{"formula": "freestanding (01-12)-oriented α-Al2O3 (corundum structure, R-3c) film 8 cation layers thick", "case": "top and bottom surfaces each with 1 × (3 O removed, 2 N put in their place) per 24 Å² in-plane cell, indices in the 4.8 × 4.8 × 13.0 Å basis", "xc": "r²SCAN+rVV10", "remark": "the same calculation in HSE06 missed its lab check; the k-mesh can miss a band edge", "ionization energy from the bulk VBM averaged over both surfaces [eV]": 7.46}